Computed values

Formula; Case; Method; Remark; Arrhenius activation energy of molecular desorption (250 °C) [eV]; Log10 of the rate constant of molecular desorption in s⁻¹ (150 °C); Log10 of the rate constant of molecular desorption in s⁻¹ (250 °C); Log10 of the rate constant of molecular desorption in s⁻¹ (350 °C)
bare Ru(0001) slab; "bis(ethylcyclopentadienyl)ruthenium adsorbed on a full inhibitor layer of pyridine (bound by pyridine → pyridine*; 2.5 per nm²), A = 1.57 nm² per cell"; transition-state theory on rev-vdW-DF2//r²SCAN+rVV10; "not checked against measurements; with estimated vibrations"; 0.68; 10.1; 11.7; 12.7